Simulation summary

Within r²SCAN, SiO<sub>2</sub> (silicon dioxide) (space group P3<sub>1</sub>21, trigonal) (α-quartz prototype, biaxial tensile loading, ε<sub>xx</sub> = ε<sub>yy</sub>, σ<sub>zz</sub> = 0, z ⊥ (10-10)) is found to have a distance between the Si-O neighbours that the load stretches most (at 6% biaxial strain) of 1.630 Å, a distance between the Si-O neighbours that the load stretches most (at 6.2% biaxial strain) of 1.633 Å, a distance between the Si-O neighbours that the load stretches most (at 6.5% biaxial strain) of 1.635 Å, a distance between the Si-O neighbours that the load stretches most (at 7% biaxial strain) of 1.639 Å, a distance between the Si-O neighbours that the load stretches most (at 8% biaxial strain) of 1.647 Å and a distance between the Si-O neighbours that the load stretches most (at 10% biaxial strain) of 1.665 Å.